Calculated properties

r2SCAN + T-matrix and Boltzmann transport predicts that a Hf atom occupying a Zn lattice site (Hf_Zn) in indium gallium zinc oxide in R3m, no. 160 (ordered cell, defect charge +2, defect density 1e20 cm⁻³, relaxation time approximation at 300 K, scattering by free carriers not included) (remark: this method missed its lab check on dopants that give free carriers; the defect's scattering is probably a little low; the real, disordered material conducts heat much less well) has a phonon frequency f_50 at 50% of the accumulated κ_ph of 1.3 THz and a phonon mean free path ℓ at which the normalised accumulated κ is 50% of 240 nm.
r2SCAN + T-matrix and Boltzmann transport predicts that a Ba atom occupying a Ga lattice site (Ba_Ga) in hexagonal gallium nitride (charge state -1, free-carrier scattering neglected, defect concentration 1 × 10²⁰ cm⁻³, T = 300 K, RTA) (remark: this method missed its lab check on dopants that give free carriers; the defect's scattering is probably a little low) has a phonon frequency f_50 at 50% of the accumulated κ_ph of 3.3 THz and a phonon mean free path ℓ at which the normalised accumulated κ is 50% of 120 nm.